Simulation summary

C11H12N4O [P-1, triclinic] by r2SCAN+rVV10 → electron occupation of the 2p subshell per nitrogen atom 3.5, normalized first moment of the occupied N 2p projected density of states about the VBM -4.50 eV
C12H12CuN2O7S [P-1, triclinic] by r2SCAN+rVV10 → electron occupation of the 2p subshell per carbon atom 2.6, normalized first moment of the occupied C 2p projected density of states about the VBM -5.32 eV, electron occupation of the 2p subshell per oxygen atom 4.8, normalized first moment of the occupied O 2p projected density of states about the VBM -4.10 eV, electron occupation of the 3p subshell per sulfur atom 1.5, normalized first moment of the occupied S 3p projected density of states about the VBM -7.21 eV